DD-r2SCAN predicts that a defect pair of nitrogen on the oxygen site and a vacancy on the oxygen sublattice in α-Al2O3 (overall spin moment 0 μB when the defect charge is +1, 1 μB when it is 0) has a configuration-coordinate difference ΔQ between the q = +1 and q = 0 equilibrium geometries of 1.89 amu^½ Å and a largest atomic displacement between the +1 and 0 charge states of 0.20 Å.

HSE06 hybrid DFT gives F on N's site next to Mn on Ga's site in wurtzite GaN [P63mc] (net spin 4 μB at charge +2 and 5 μB at charge +1) a configuration-coordinate difference ΔQ between the q = +2 and q = +1 equilibrium geometries of 1.73 amu^½ Å and a largest atomic displacement between the +2 and +1 charge states of 0.17 Å.

HSE06 hybrid DFT gives O_i near the m-ZrO2(001)/a-SiO2 interface (3.6 Å into the monoclinic ZrO2 from interface 1, bonded to 1 O + 3 Zr at charge +2, bonded to 3 Zr at charge -2) (remark: one site in one model; includes a wider rearrangement of the stack; the defect moves or rebonds away from this site; its depth differs with its charge; this method missed its lab check; includes rebonding) a configuration-coordinate difference ΔQ between the 0 and -2 charge states of 23.6 amu^½ Å.

HSE06 hybrid DFT gives a defect pair of aluminum on the zinc site and a vacancy on the indium sublattice in InGaZnO4 [P2/m, No. 10] (cation-ordered structure, In site coordinated by 6 O, average distance 2.19 Å, total magnetic moment 1 μB for q = +1 and 2 μB for q = 0, metastable configuration for q = +1) (remark: the same atoms are lower as another defect; may be a broken-symmetry spin state; one charge is never the lowest (negative U); the spin is unsure) a configuration-coordinate difference ΔQ between the q = +1 and q = 0 equilibrium geometries of 3.38 amu^½ Å and a largest atomic displacement between the +1 and 0 charge states of 0.22 Å.